First-principles data

crystal & case & theory & remark & initial-state In 1s binding-energy shift (relative to its element's mean in the defect-free film) [eV] & initial-state In 1s binding-energy shift (relative to the same atom without the defect) [eV] \\
\hline
amorphous oxide of In and Ga in the atomic ratio 1:1 & In atom (bonded to 5 O; 3.86 Å from the defect) at interstitial H (charge -1; as a hydroxyl; nearest metals Ga at 2.5 Å, In at 2.6 Å, Ga at 2.8 Å, In at 3.2 Å and In at 3.3 Å) & r2SCAN meta-GGA & not checked against measurements; a learned potential made the glass; metals trap two of the electrons, and in HSE06 such forms are almost never as stable as charge +1; without the cell's charged background, about 0.2 eV higher per unit of positive charge; with the core hole its sign may differ & -0.06 & -0.13 \\